amorphous SnO2–WO3–In2O3 (77.2 mol% SnO2, 16.9 mol% WO3, 5.8 mol% In2O3)
functional: r2SCAN+rVV10
remark: a learned potential made the glass
mass density: 6.642 g/cc
E: 119.841 GPa
mean cation coordination number: 5.826
average distance between bonded atoms: 2.048 angstrom
energy of formation ΔE_f: -1.835 eV/atom

amorphous Ta2O5–SiO2–TiO2 (53.8 mol% Ta2O5, 30.8 mol% SiO2, 15.4 mol% TiO2)
functional: r2SCAN+rVV10
remark: a learned potential made the glass
mass density: 6.088 g/cc
E: 88.116 GPa
mean cation coordination number: 5.217
average distance between bonded atoms: 1.890 angstrom
energy of formation ΔE_f: -3.026 eV/atom

amorphous Al71P29 oxide
functional: r2SCAN+rVV10
remark: a learned potential made the glass
mass density: 2.86 g/cc

amorphous Te72As22Ge6
functional: r2SCAN+rVV10
remark: a learned potential made the glass
mass density: 5.446 g/cc
E: 17.874 GPa
average coordination number Z: 2.453
average distance between bonded atoms: 2.700 angstrom
energy of formation ΔE_f: 0.112 eV/atom

amorphous Fe56Co27B17
functional: r2SCAN meta-GGA
remark: a learned potential made the glass
mass density: 7.69 g/cc

amorphous Se57As17Ge14Te12
functional: r2SCAN+rVV10
remark: a learned potential made the glass
mass density: 4.53 g/cc

amorphous SiO2–BaO (61 mol% SiO2, 39 mol% BaO)
functional: r2SCAN+rVV10
remark: a learned potential made the glass
mass density: 3.83 g/cc

amorphous Sn80Hf20 oxide
functional: r2SCAN+rVV10
remark: a learned potential made the glass
mass density: 7.12 g/cc

amorphous Ge38Se36Sb26
functional: r2SCAN+rVV10
remark: a learned potential made the glass
mass density: 5.18 g/cc

Mo54Fe46 glass
functional: r2SCAN meta-GGA
remark: a learned potential made the glass
mass density: 9.156 g/cc
average coordination number Z: 12.784
average distance between bonded atoms: 2.740 angstrom
energy of formation ΔE_f: 0.311 eV/atom

amorphous Ni63Ir28P9
functional: r2SCAN meta-GGA
remark: a learned potential made the glass; some cells are partly ordered
mass density: 13.1 g/cc

amorphous Ge35Te26Se21Ga18
functional: r2SCAN+rVV10
remark: a learned potential made the glass
mass density: 5.15 g/cc

amorphous Hf62Si38 oxide
functional: r2SCAN+rVV10
remark: a learned potential made the glass
mass density: 6.748 g/cc
E: 101.951 GPa
mean cation coordination number: 5.433
average distance between bonded atoms: 1.975 angstrom
energy of formation ΔE_f: -3.403 eV/atom

amorphous SnO2–ZnO–HfO2 (61 mol% SnO2, 20 mol% ZnO, 19 mol% HfO2)
functional: r2SCAN+rVV10
remark: a learned potential made the glass
mass density: 7.06 g/cc

amorphous Sb36Ge24Te26S14
functional: r2SCAN+rVV10
remark: a learned potential made the glass
mass density: 5.410 g/cc
E: 28.372 GPa
average coordination number Z: 2.910
average distance between bonded atoms: 2.692 angstrom
energy of formation ΔE_f: 0.010 eV/atom

amorphous HfO2–ZrO2–Al2O3 (49.5 mol% HfO2, 43 mol% ZrO2, 7.5 mol% Al2O3)
functional: r2SCAN+rVV10
remark: a learned potential made the glass
mass density: 7.244 g/cc
E: 152.337 GPa
mean cation coordination number: 6.284
average distance between bonded atoms: 2.085 angstrom
energy of formation ΔE_f: -3.647 eV/atom

amorphous Ta2O5–TiO2–HfO2 (33.3 mol% Ta2O5, 34.7 mol% TiO2, 32 mol% HfO2)
functional: r2SCAN+rVV10
remark: a learned potential made the glass
mass density: 7.340 g/cc
E: 114.575 GPa
mean cation coordination number: 5.937
average distance between bonded atoms: 1.998 angstrom
energy of formation ΔE_f: -3.244 eV/atom

amorphous SiO2–B2O3–P2O5 (66.7 mol% SiO2, 20 mol% B2O3, 13.3 mol% P2O5)
functional: r2SCAN+rVV10
remark: a learned potential made the glass
mass density: 2.26 g/cc

Fe73B15Ta12 glass
functional: r2SCAN meta-GGA
remark: a learned potential made the glass
mass density: 9.19 g/cc

amorphous Si65La26Ta9 oxide
functional: a learned potential
mass density: 3.835 g/cc
number density (ρ_N): 66.455 atoms/nm³
mean cation coordination number: 4.916

amorphous W37Al24B21Hf18
functional: r2SCAN meta-GGA
remark: a learned potential made the glass
mass density: 12.095 g/cc
average coordination number Z: 11.673
average distance between bonded atoms: 2.747 angstrom
energy of formation ΔE_f: -0.040 eV/atom

amorphous Si43B31Al20Y6 oxynitride with 45% N
functional: r2SCAN+rVV10
remark: a learned potential made the glass
mass density: 2.772 g/cc
E: 127.989 GPa
mean cation coordination number: 3.859
average distance between bonded atoms: 1.732 angstrom
energy of formation ΔE_f: -2.046 eV/atom

amorphous Te66Ge25Se9
functional: r2SCAN+rVV10
remark: a learned potential made the glass
mass density: 5.299 g/cc
E: 19.649 GPa
average coordination number Z: 2.600
average distance between bonded atoms: 2.659 angstrom
energy of formation ΔE_f: 0.040 eV/atom

amorphous Sn50Ga29In21 oxide
functional: r2SCAN+rVV10
remark: a learned potential made the glass
mass density: 6.316 g/cc
E: 125.959 GPa
mean cation coordination number: 5.454
average distance between bonded atoms: 2.045 angstrom
energy of formation ΔE_f: -1.825 eV/atom